1. tetragonal Rb2V3O8 (rubidium vanadium oxide) [P4bm, no. 100]: r2SCAN+U B/G 1.94, longitudinal acoustic velocity 4.56 km s⁻¹, transverse sound velocity 2.52 km s⁻¹, v_m 2.81 km s⁻¹, Debye temperature 325 K, amorphous limit of the lattice thermal conductivity 0.81 W/mK